DFT results

When a surface Ni atom (bonded to 5 Si, and to C and Ni of the adsorbate; 0.3 Å above the adsorbate-free surface's top heavy atom) beside intact adsorbed Ni(CO)4 on bare (010) surface of NiSi (space group Pnma, b < a and b < c) (at a coverage of 0.89/nm²) is calculated with r2SCAN ΔSCF on r2SCAN+rVV10 geometries (remark: its lab check passed, but had no case like this; the thin slab distorts; the surface is metastable, as it has a lower form; partly dissociated, with a bond stretched by over 18%; at best metastable, as a reacted form is lower), the core-level Ni 2p3/2 binding-energy shift (relative to the substrate's own line) is -0.35 eV, the initial-state part of the Ni 2p3/2 shift (relative to the substrate's own line) is -0.17 eV and the final-state (screening) part of the Ni 2p3/2 shift (relative to the substrate's own line) is -0.18 eV.
We ran PBEsol ΔSCF on r2SCAN+rVV10 geometries on a surface Ni atom (bonded to 9 Ni, and to S of the adsorbate; 0.1 Å above the adsorbate-free surface's top heavy atom; one of 2 alike) beside reacted EtSH (split into C2H5S (on Ni) and H (on Ni)) on bare Ni(111) surface (at a coverage of 1.20/nm²) (remark: its lab check passed, but had no case like this; other products may be lower; about the mean of a spin-split line) and found that its core-level Ni 2p3/2 binding-energy shift (relative to the substrate's own line) is -0.05 eV.